Computed values

ordered TiSi$_{0.5}$Ge$_{0.5}$ (Amm2) by PET-OMAD-S (machine-learned potential) (remark: without LO-TO splitting) → ω$_{max}$(Γ) 393 cm⁻¹